Computed values

La4SnGe [P21/m] | r2SCAN meta-GGA | incompressibility: 46 GPa